First-principles data

Q: What does PBEsol give for polar orthorhombic (Pca21) HfO2 with Al on 12.5% of the cation sites and compensating vacancies on 3.12% of the O sites ((111) film at -2% biaxial strain, one quasi-random Hf28Al4O62 cell, single domain, axis 1 the long one and 3 along the polarization as counted from fluorite) (remark: not checked against measurements; a more distorted form of the stress-free polar phase is lower)?
A: The C44 is 73 GPa, the C55 is 44 GPa and the C66 is 99 GPa.

Task: estimate the PBEsol result for orthorhombic (oIII, Pca2_1) HfO₂ with 1.56% of its oxygen sites left vacant without charge compensation (monodomain (111) film under 0% biaxial epitaxial strain, Hf₃₂O₆₃ cell, long axis along 1, polarization (relative to fluorite) along 3) (remark: not checked against measurements).
Answer: C44 91 GPa, C55 93 GPa and C66 134 GPa

Task: estimate the PBEsol result for HfO₂ (polar orthorhombic, No. 29) doped with Y and Nb on 6.25% and 6.25% of the cation sites respectively (film orientation (001), biaxial strain +2%, alloy model: one Hf₂₈Y₂Nb₂O₆₄ SQS, domain state: single, tensor axes: 1 = long axis, 3 = P direction from the fluorite reference) (remark: not checked against measurements).
Answer: C44 82 GPa, C55 66 GPa and C66 103 GPa

Q: What does r2SCAN+rVV10 give for scandium-doped HfO₂ in the polar Pca2_1 phase, Sc on 12.5% of cation sites with compensating V_O on 3.12% of O sites (film orientation (111), biaxial strain -2%, alloy model: one Hf₂₈Sc₄O₆₂ SQS, domain state: single, tensor axes: 1 = long axis, 3 = P direction from the fluorite reference) (remark: not checked against measurements)?
A: The C44 is 83 GPa, the C55 is 67 GPa and the C66 is 111 GPa.

Task: estimate the r2SCAN+rVV10 result for erbium-doped HfO₂ in the polar Pca2_1 phase, Er on 12.5% of cation sites with compensating V_O on 3.12% of O sites (unstressed, one Hf₂₈Er₄O₆₂ special quasi-random structure, single-domain, long axis labelled 1, positive 3 along the polarization relative to the fluorite parent phase) (remark: not checked against measurements).
Answer: C44 80 GPa, C55 61 GPa and C66 107 GPa

Task: estimate the r2SCAN result for polar orthorhombic (space group No. 29) Hf₀.₅Zr₀.₅O₂ co-substituted with Gd (12.5% of cation sites) and Ce (6.25% of cation sites) plus compensating O-site vacancies (3.12% of O sites) (unstressed, one Hf₁₃Zr₁₃Gd₄Ce₂O₆₂ special quasi-random structure, single-domain, long axis labelled 1, positive 3 along the polarization relative to the fluorite parent phase) (remark: not checked against measurements; the polar phase is strongly distorted; a more distorted form of the stress-free polar phase is lower).
Answer: C44 69 GPa, C55 51 GPa and C66 69 GPa

Task: estimate the r2SCAN result for HfO₂ (polar orthorhombic, No. 29) doped with Al and V on 3.12% and 3.12% of the cation sites respectively (unstressed, one Hf₃₀AlVO₆₄ special quasi-random structure, single-domain, long axis labelled 1, positive 3 along the polarization relative to the fluorite parent phase) (remark: not checked against measurements).
Answer: C44 84 GPa, C55 71 GPa and C66 113 GPa

Q: What does r2SCAN+rVV10 give for La- and F-doped o-Hf₀.₅Zr₀.₅O₂ (Pca2₁), La on 3.12% of cation sites and F on 1.56% of anion sites (unstressed, one Zr₁₆Hf₁₅LaO₆₃F special quasi-random structure, single-domain, long axis labelled 1, positive 3 along the polarization relative to the fluorite parent phase) (remark: not checked against measurements)?
A: The C44 is 90 GPa, the C55 is 89 GPa and the C66 is 126 GPa.